[PBE0-1/3] Sr2Ca2AsBiO [I4mm]: calculated minimum direct band gap = 2.775 eV, median of the optical transition energies = 5.831 eV
[HSE06] CaPb2Te3 [Immm], [010] axis strained uniaxially by -1%: calculated minimum direct band gap = 1.868 eV
[PBE0] In3GaPAs3 [P3m1], (0001) plane strained biaxially by +1.5%: calculated minimum direct band gap = 1.079 eV
[HSE06+D3(BJ)] alpha-tetrathiafulvalene (C6H4S4): calculated minimum direct band gap = 2.183 eV, reciprocal of the direction-averaged inverse hole effective mass = 2.013 m_e